{"formula": "cubic ZnBe3Se4", "sg": "P-43m", "xc": "diffusion Monte Carlo on cohesion (with LDA's fixed nodes, against r2SCAN)", "ΔE_coh (DMC − DFT) [eV/atom]": -0.18}
{"formula": "orthorhombic calcium tellurate (CaTeO4)", "sg": "Pbcn", "xc": "diffusion Monte Carlo on cohesion (with LDA's fixed nodes, against r2SCAN)", "ΔE_coh (DMC − DFT) [eV/atom]": -0.25}
{"formula": "cubic Rb3SbSe3", "sg": "P213", "xc": "diffusion Monte Carlo on cohesion (with LDA's fixed nodes, against r2SCAN)", "ΔE_coh (DMC − DFT) [eV/atom]": 0.09}
{"formula": "tetragonal monoammonium phosphate (NH6PO4)", "sg": "I-42d", "xc": "diffusion Monte Carlo on cohesion (with LDA's fixed nodes, against r2SCAN)", "ΔE_coh (DMC − DFT) [eV/atom]": 0.02}